{"formula": "Ti5Ru", "sg": "Cmmm", "xc": "AM05", "remark": "doubtful: it includes the strain energy of another functional's geometry", "formation energy [eV/atom]": -0.24}
{"formula": "IrZnNaH6", "sg": "F-43m", "xc": "RPA@r2SCAN", "formation energy [eV/atom]": -0.13}
{"formula": "AlSc2Y2N5", "sg": "R3m", "xc": "BEEF-vdW", "formation energy [eV/atom]": -1.56}
{"formula": "Zn2Hg2STe3", "sg": "Pm", "xc": "DFT-LDA", "formation energy [eV/atom]": -0.28}
{"formula": "MgSrBaAs2", "sg": "Cm", "xc": "r2SCAN meta-GGA", "formation energy [eV/atom]": -1.27}
{"formula": "Ge2BiSbSe5", "sg": "Cm", "xc": "GGA-PBEsol", "formation energy [eV/atom]": -0.24}
{"formula": "CdZnSi2Ge2O10", "sg": "C2", "xc": "r2SCAN meta-GGA", "formation energy [eV/atom]": -2.07}
{"formula": "NbLaS4", "sg": "C2/c", "xc": "MACE-MPA-0 (machine-learned potential)", "formation energy [eV/atom]": -1.35}
{"formula": "Mg2B", "sg": "R-3m", "xc": "GGA-PBEsol", "formation energy [eV/atom]": -0.05}
{"formula": "MgZr3Cu2NiAl2", "sg": "Amm2", "xc": "r2SCAN meta-GGA", "formation energy [eV/atom]": -0.42}
{"formula": "NiBa2N2", "sg": "Fmmm", "xc": "optB88-vdW", "remark": "doubtful: it includes the strain energy of another functional's geometry", "formation energy [eV/atom]": -0.84}
{"formula": "CuNa2LiO2", "sg": "I4/mmm", "xc": "GGA-PBEsol", "formation energy [eV/atom]": -1.22}
{"formula": "Cu3RhMg4", "sg": "P4/mmm", "xc": "r2SCAN+SOC", "formation energy [eV/atom]": -0.18}
{"formula": "PtTa", "sg": "R-3m", "xc": "DFT-LDA", "remark": "doubtful: it includes the strain energy of another functional's geometry", "formation energy [eV/atom]": -0.35}
{"formula": "AgLaSr2F8", "sg": "I4/mmm", "xc": "r2SCAN+D3(BJ)-ATM", "formation energy [eV/atom]": -3.81}
{"formula": "Sc2ZrN3", "sg": "Immm", "xc": "HSE06 hybrid DFT", "formation energy [eV/atom]": -2.05}
{"formula": "Rh3Ru", "sg": "Pmmm", "xc": "DFT-LDA", "formation energy [eV/atom]": 0.02}
{"formula": "PtRuW2", "sg": "P4/mmm", "xc": "HSE06 hybrid DFT", "formation energy [eV/atom]": -0.19}
{"formula": "Hf4GeC2S", "sg": "P-6m2", "xc": "HSE06 hybrid DFT", "remark": "doubtful: it includes the strain energy of another functional's geometry", "formation energy [eV/atom]": -1.18}
{"formula": "Lu2O2Se", "sg": "P-3m1", "xc": "r2SCAN meta-GGA", "formation energy [eV/atom]": -3.36}
{"formula": "Al2Ga4N3P3", "sg": "C222", "xc": "r2SCAN meta-GGA", "formation energy [eV/atom]": -0.51}
{"formula": "HgSnSe2", "sg": "P63mc", "xc": "r2SCAN meta-GGA", "remark": "doubtful: it includes the strain energy of another functional's geometry", "formation energy [eV/atom]": -0.21}
{"formula": "Pt2AlSi2", "sg": "C2/m", "xc": "MACE-MPA-0 (machine-learned potential)", "formation energy [eV/atom]": -0.57}
{"formula": "BaZrAsPO8", "sg": "Cm", "xc": "HSE06 hybrid DFT", "formation energy [eV/atom]": -2.64}
{"formula": "AuTiZr2", "sg": "P42/mmc", "xc": "PET-MAD-S 1.6 (machine-learned potential)", "formation energy [eV/atom]": -0.33}
{"formula": "Ir2B3", "sg": "P63/mmc", "xc": "GGA-PBEsol", "formation energy [eV/atom]": -0.15}
{"formula": "YCoIrGe2", "sg": "I-4m2", "xc": "PET-OMat-S (machine-learned potential)", "formation energy [eV/atom]": -0.68}
{"formula": "ScBrI2", "sg": "P21/m", "xc": "HSE06 hybrid DFT", "remark": "doubtful: it includes the strain energy of another functional's geometry", "formation energy [eV/atom]": -1.61}
{"formula": "SnInI3", "sg": "C2/m", "xc": "GGA-PBEsol", "formation energy [eV/atom]": -0.65}
{"formula": "GaLaSe2", "sg": "P21", "xc": "GGA-PBEsol", "formation energy [eV/atom]": -1.38}
{"formula": "TiTaN2", "sg": "Pmn21", "xc": "rMS-RPBEl", "formation energy [eV/atom]": -0.83}
{"formula": "ZnCdSrSi2", "sg": "I-4m2", "xc": "SCAN", "formation energy [eV/atom]": -0.25}